Computed values

CoPtFe in Imm2 by PET-OMat-S (machine-learned potential) (remark: without LO-TO splitting) -> highest phonon wavenumber at q = 0 (without LO–TO splitting) 243 cm^-1
MAX-phase Ta2GaC, uniaxial strain ε = +2.4% along [1-100] by HSEsol -> calculated energy gap 0.0 eV
SrIn4AgPd2 in Immm by optB86b-vdW (remark: doubtful: it includes the strain energy of another functional's geometry) -> formation enthalpy -0.4 eV atom⁻¹
InGaPAs in P3m1 by HSE06 -> calculated energy gap 1.1 eV
Li2TlAsO4 in I-42m by MACE-MPA-0 (machine-learned potential) -> elastic tensor component C44 8.66 GPa, Poisson's ratio νH in the Hill approximation 0.378, longitudinal sound velocity vl (polycrystalline) 3.716 km s⁻¹, transverse sound velocity vt of the polycrystalline aggregate 1.647 km s⁻¹, Debye temperature from elastic constants 228.8 K
Mo2Rh3Ag3 in Amm2 by HSE06 -> calculated energy gap 0.0 eV
ZnPdAu6 in I4/mmm by PBEsol (remark: without LO-TO splitting) -> highest phonon wavenumber at q = 0 (without LO–TO splitting) 183 cm^-1
Hf2GaN in R3m by HSE06 -> cell volume per atom 15 Å3/atom
L12 TiAl3 in Pm-3m by PBEsol -> lowest q = 0 optical phonon frequency ν_opt (minus sign if imaginary) 262.5 cm^-1
Ta4VN5 in P-6m2 by SevenNet-l3i5 (machine-learned potential) -> lowest q = 0 optical phonon frequency ν_opt (minus sign if imaginary) 50.30 cm^-1
Sr3Ti2ZrO9 in P-3m1, (0001) in-plane biaxial strain of +1.2% by HSE06 -> calculated minimum direct band gap 3.852 eV
CsRbHg2Bi2 in P4mm by PBEsol (remark: without LO-TO splitting) -> highest phonon wavenumber at q = 0 (without LO–TO splitting) 87 cm^-1
WOCl3 in Cmcm by rVV10 -> density of electronic states g(E) within roughly 0.4 eV on either side of the Fermi level 0.589 states/eV per atom, highest Gamma-point phonon wavenumber of the calculated cell 712.2 cm^-1
In4AlAs4Sb in R3m, +1.5% shear deformation between [1-100] and [11-20] by PBEsol (remark: without LO-TO splitting) -> highest phonon wavenumber at q = 0 (without LO–TO splitting) 348 cm^-1
NbSbS in Immm by r²SCAN -> lowest q = 0 optical phonon frequency ν_opt (minus sign if imaginary) -104.5 cm^-1
Li3CeBi2 in P-3m1 by PBEsol -> lowest q = 0 optical phonon frequency ν_opt (minus sign if imaginary) 65.54 cm^-1